DFT results

## TiN(111) + 1 ML O (next-layer N sites) + 1/3 ML H (on O), reaction O-H* + butanal → O-(butanal·H)*, 0.93 nm² supercell
r²SCAN+rVV10 results
remark: this method missed its lab check on barriers
activation barrier from the adsorbed state: 0.40 eV
ETS relative to the separated reactants: -0.39 eV

## hydroxyl-terminated hexagonal La2O3(0001) with a surface OH density of 10.0 nm⁻², reaction O-H* + ZrCp(NMe2)3 → O-Zr(C5H5)(NMe2)2* + HNMe2 (first ligand exchange), 1.20 nm² surface cell
RPBE//r²SCAN+rVV10 results
remark: r2SCAN+rVV10 missed its lab check on barriers
activation energy from the adsorbed state: 0.28 eV
ETS relative to separated reactants: 1.35 eV
Eb,rev referenced to the adsorbed products: 0.92 eV
overall energy barrier including desorption (largest rise from any state to a later one): 1.35 eV

## hydrogen-passivated silicon (001) surface with 2×1 periodicity, reaction Si3H8(g) + H* → Si2H5* + SiH4(g) (exchange with a surface group; the molecule's Si atom gives one of its own H atoms to the leaving group, and takes the surface's) at a surface Ge atom next to Si, 2.36 nm² surface cell
r²SCAN+rVV10 results
remark: not checked against measurements
activation energy from the adsorbed state: 1.83 eV
ETS relative to separated reactants: 1.40 eV
Eb,rev referenced to the adsorbed products: 2.11 eV
overall energy barrier including desorption (largest rise from any state to a later one): 1.83 eV

## OH-terminated amorphous SiO2 (4.1 OH nm⁻²), reaction O-H* + AlMe3 → O-AlMe2* + CH4 (AlMe3 = trimethylaluminium), 1.45 nm² supercell
HSE06-D3(BJ)//r²SCAN+rVV10 results
remark: r2SCAN+rVV10 missed its lab check on barriers; one patch of a glass that a learned potential made; the slab has a lower form
activation barrier from the adsorbed state: 0.22 eV
ETS relative to the separated reactants: -0.88 eV

## Nb(110) with 0.8×10¹⁴ F/cm² on its terrace, etch step *Nb + *F → NbF(g) (the Nb is an adatom, and takes F from the terrace), 1.23 nm² surface cell
RPBE//r²SCAN+rVV10 results
remark: not checked against measurements; a higher saddle may lie on the way; its electronic state is in doubt
ΔE‡: 0.51 eV
reverse barrier height referenced to the adsorbed products: 0.08 eV

## Re(0001) with 3.8×10¹⁴ Br/cm² on its terrace, etch step *ReBr + *Br → ReBr2(g) (the Re is an adatom, and takes Br from the terrace), 1.05 nm² surface cell
RPBE//r²SCAN+rVV10 results
remark: not checked against measurements; a higher saddle may lie on the way
ΔE‡: 0.39 eV
reverse barrier height referenced to the adsorbed products: 0.09 eV

## GaN(10-10) passivated with a single OH on every outermost Ga and a single H on every outermost N, etch step *Ga + *NH2 + HF(g) → *Ga-F + NH3(g) (HF turning NH2 into NH3; once the site has reacted with 1 HF), 0.99 nm² surface cell
RPBE//r²SCAN+rVV10 results
remark: not checked against measurements; a higher saddle may lie on the way; the saddle covers only a later part of the step
activation energy from the adsorbed state: 1.05 eV
TS energy relative to isolated reactants: 0.78 eV

## clean anatase TiO2(101) surface, reaction Hf(NMe2)3* → Hf(NMe2)2* + NMe2* (further dissociation; following Hf(NMe2)4 → Hf(NMe2)3* + NMe2*; the grafted Hf is bonded to three O of the surface), 1.16 nm² surface cell
HSE06-D3(BJ)//r²SCAN+rVV10 results
remark: not checked against measurements
forward reaction barrier, Ea,fwd: 2.60 eV
barrier for the reverse reaction: 1.12 eV
Ea,overall (largest energy increase from any state to a later one): 2.60 eV

## OH-terminated amorphous Al2O3 (7.2 OH nm⁻²), reaction O-H* + Ru(EtCp)2 → O-Ru(EtCp)* + EtCpH (Ru(EtCp)2 = bis(ethylcyclopentadienyl)ruthenium) at a full inhibitor layer of acetic acid (bound by AcOH + OH* → C2H3O2* + H2O; 5.4 per nm²), 1.11 nm² supercell
HSE06-D3(BJ)//r²SCAN+rVV10 results
remark: not checked against measurements; crowded by its periodic images; from a constrained structure, not a true saddle; one patch of a glass that a learned potential made; the reference layer relaxed to a lower form; the slab has a lower form
activation barrier from the adsorbed state: 6.71 eV

## dimerized Si(100)-(2×1) surface saturated with one H atom per dimer atom, reaction Si-H* + HfCp(OMe)3 → Si-Hf(C5H5)(OMe)2* + MeOH (HfCp(OMe)3 = (cyclopentadienyl)trimethoxohafnium), 1.18 nm² supercell
HSE06-D3(BJ)//r²SCAN+rVV10 results
remark: r2SCAN+rVV10 missed its lab check on barriers
activation barrier from the adsorbed state: 1.05 eV
ETS relative to the separated reactants: 0.36 eV

## Ir(111) with 3.9×10¹⁴ F/cm² on its terrace, etch step *IrF + *F → IrF2(g) (the Ir is an adatom, and takes F from the terrace), 1.02 nm² surface cell
rev-vdW-DF2//r²SCAN+rVV10 results
remark: not checked against measurements; a higher saddle may lie on the way; a structure isn't fully relaxed
ΔE‡: 0.64 eV

## amorphous Ta2O5 with 4.7 OH per nm², reaction O-H* + Ru(C6H6)(chd) → O-Ru(chd)(C6H6·H)* (Ru(C6H6)(chd) = (benzene)(1,3-cyclohexadiene)ruthenium), 1.27 nm² cell
r²SCAN+rVV10 results
remark: this method missed its lab check on barriers; a lower path may exist; one patch of a glass that a learned potential made; the slab has a lower form
activation barrier from the adsorbed state: 1.55 eV
ETS relative to the separated reactants: 0.31 eV

## bare Ru(0001), reaction MoCl5 → MoCl4* + Cl* (dissociative adsorption), 1.01 nm² cell
r²SCAN+rVV10 results
remark: this method missed its lab check on barriers
activation energy from the adsorbed state: 0.15 eV
ETS relative to separated reactants: -5.81 eV

## bare Ge(100), with buckled dimers (p(2×2)), etch step NF3(g) → F (on 1 Ge) + NF2 (on 1 Ge) (NF3 breaking its N-F bond), 1.28 nm² cell
HSE06-D3(BJ)//r²SCAN+rVV10 results
remark: not checked against measurements
activation energy from the adsorbed state: 0.38 eV
transition state energy with respect to the separated reactants: 0.18 eV
reverse activation barrier, Ea,rev: 3.22 eV
Ea,overall (largest rise from any state to a later one): 0.38 eV

## bare TiC(100), reaction SiMe3(NMe2) → C5H14NSi* + H* (by C-H scission; SiMe3(NMe2) = (dimethylamino)trimethylsilane), 1.21 nm² cell
r²SCAN+rVV10 results
remark: this method missed its lab check on barriers
activation barrier from the adsorbed state: 1.07 eV
ETS relative to the separated reactants: -0.02 eV

## β-Si3N4(0001) surface with 6.0 NH2 groups and 6.0 NH groups per nm², etch step (*N)2(*NH)SiF + HF(g) + H2O(g) → (*N)2SiF2···*NH2 + H2O(g) (HF adding across the Si-N back bond (to *NH), with H2O as the proton's relay; biaxially strained by +4%), 1.62 nm² surface cell
HSE06-D3(BJ)//r²SCAN+rVV10 with a CCSD(T) cluster correction results
remark: r2SCAN+rVV10 missed its lab check on barriers; the saddle covers only part of the step
activation energy from the adsorbed state: 1.39 eV
TS energy relative to isolated reactants: 0.31 eV
reverse activation barrier with respect to the adsorbed final state: 0.73 eV
overall energy barrier (largest increase from any state to a subsequent one, including desorption): 1.39 eV